- rock salt InP, -2.25% uniaxial strain along [111], other dimensions held: revTPSS average DOS within approximately ±0.2 eV of the Fermi level 0.506 states/eV per atom, average electron speed at the Fermi level 7.229 10⁵ m/s, strain energy per atom 4.832 meV per atom, σ (uniaxial, tension positive) -2.886 GPa
- Ti2CuGe (titanium copper germanide) (P4/mmm), -1% biaxial strain in the (001) plane: HSEsol atomic volume 14.2 Å^3/atom